Simulation summary

Cu₃Al (C2/m)
functional: PBEsol
remark: doubtful: it relaxed to a cell whose proportions differ from the given one's by over 8%
cell volume per atom: 12 A^3/atom

CsRb₂Au₃As₂ (R3̄m), Ag_Au, 1 in every 12 substituted
functional: LDA
remark: doubtful: it includes the strain energy of another functional's geometry
substitution energy: 0.3 eV

BaSn₂Ge₂ (I4/mmm)
functional: r2SCAN+SOC
density of states within about 0.4 eV of the Fermi energy: 0.354 states/eV per atom

Ba₂Ir₂S₃O (Pm)
functional: PBEsol
theoretical bandgap energy: 0.0 eV

Ti2NAs (R3m), (11-20) surface, 9.4 Å film
functional: r2SCAN+D3(BJ)
work function: 4.2 eV

BaTlAs (P3m1), Cd_Tl, 1 in every 9 substituted
functional: r²SCAN
total spin moment ms of the cell: 1 μ_B
largest atomic spin magnetic moment: 0.149 μ_B

Mo₄Pt₃Ag (Cmm2), neutral Nᵢ, 32-atom cell, μi = μi(pure element)
functional: r²SCAN
ΔEf: 0.1 eV

WAl5 (P6322), Re substituting for W, 1 in 6
functional: r²SCAN
density of states within about 0.4 eV of the Fermi energy: 0.189 states/eV per atom

In2GeTe (I-42d), (110) surface, 6.8 Å film
functional: HSE06
specific surface energy: 0.4 J/m2

Mg₂NiSi (112̄0) (P6₃/mmc), slab thickness = 10.2 Å
functional: r²SCAN
remark: doubtful
density of states within about 0.2 eV of the Fermi energy: 0.245 states/eV per atom

TaRuAu (I4mm), Ni_Au, 1 in every 9 substituted
functional: PBEsol
theoretical energy of the lowest unoccupied state relative to the highest occupied state: 0.000 eV

Cs₂PoAt₆ (Fm3̄m)
functional: PET-MAD-S 1.6 (machine-learned potential)
bulk modulus K: 8 GPa

SrInAlGe₂ (112̄0) (P3m1), slab thickness = 4.4 Å
functional: PBEsol
IP: 4.1 eV

BeCd₃O₄ (Pmn2₁)
functional: HSE06
theoretical widest band gap in the vicinity of the Fermi level: 1.841 eV
theoretical energy of the lowest unoccupied state relative to the highest occupied state: 1.841 eV

Fe10SnPb (C2/m)
functional: SOGGA
magnetic moment: 1.8 μB/atom

Ga₁₃C₂ (R3̄m)
functional: LDA
remark: doubtful: it includes the strain energy of another functional's geometry
ΔEf: 0.3 eV/atom

Li2BaSiTe4 (I-42m), (100) surface, 11.2 Å film
functional: PBEsol
IP: 5.5 eV

B3 BeS, Bi_Be, 1 in every 16 substituted
functional: r²SCAN
remark: doubtful: the moment doesn't fit the electron count, so bands are partly filled on this k-mesh
theoretical widest band gap in the vicinity of the Fermi level: 1.978 eV
theoretical energy of the lowest unoccupied state relative to the highest occupied state: 0.000 eV
experiment: undoped BeS (F-43m): band gap = 5.5 eV

InSiS₃ (P3̄1m), Al_Si, 1 in every 6 substituted
functional: r2SCAN+D3(BJ)
total spin moment ms of the cell: 0.998 μ_B
largest atomic spin magnetic moment: 0.142 μ_B

Pd₂Ni₂GeSi (P4mm), neutral Ge_Pd (next to 4 Ge, 4 Ni, 4 Pd and 1 Si), 24-atom cell, μi = μi(pure element)
functional: PET-MAD-S 1.6 (machine-learned potential)
ΔEf: 2.4 eV

InGa2As2Sb (Imm2), (100) surface, 6.3 Å film
functional: HSE06
electron affinity (EA): 4.4 eV

Ca2Cr3O8 (C2/m), neutral Ca vacancy, 26-atom cell, from the pure elements
functional: PBEsol
ΔEf: 6.6 eV

YSc₂Ga₃N₆ (C2/m), neutral V_N (site 2 of 2), 36-site supercell
functional: r²SCAN
average outward breathing displacement of the defect's nearest neighbours: 0.046 Å
greatest distance moved by any host atom: 0.107 Å

palmierite-type Sr₃V₂O₈, Sn_V, 12.5% Sn-doped
functional: HSE06
remark: doubtful: the cell's symmetry or starting geometry may have kept it from a lower structure
largest atomic spin magnetic moment: 0.669 μ_B